Simulation summary

| formula | symmetry | system | functional | aluminum-27 nuclear quadrupole coupling eQV_zz/h [MHz] | N↑ − N↓ in the atom's Voronoi cell [electrons] |
|---|---|---|---|---|---|
| wurtzite aluminum nitride | - | defect pair of a N monovacancy and O at the N position, charge -1, spin 1/2, about Cs symmetry, nucleus: Al with 3 N at 1.91 to 1.95 Å, 2.65 Å from the atom with the most spin, mean of 2 alike | r2SCAN on HSE06 geometries | 5.44 | 0.194 |
| α-Al2O3 | R-3c | vacancy of O, charge +1, spin 1/2, about C2 symmetry, nucleus: Al with 5 O at 1.79 to 1.96 Å, 2.94 Å from the atom with the most spin, mean of 2 alike | DD-PBE0 on HSE06 geometries | 5.24 | 0.110 |